{"formula": "AgGeH₂SI₃", "sg": "Cc, #9", "xc": "DFT-HSE06", "net spin moment [μB per atom]": 0.00}
{"formula": "SrCu2GeSe4", "sg": "I-42m", "case": "(001) surface", "xc": "DFT-r2SCAN", "remark": "may be polar", "surface energy per unit area [J m⁻²]": 0.67}